Calculated properties

## Ga₃Al₅N₇P in #156, neutral P antisite on the Ga site (site 3 of 3), 48-atom host supercell, chemical potentials taken from the elemental phases
DFT (r2SCAN) results
E_form: 3.61 eV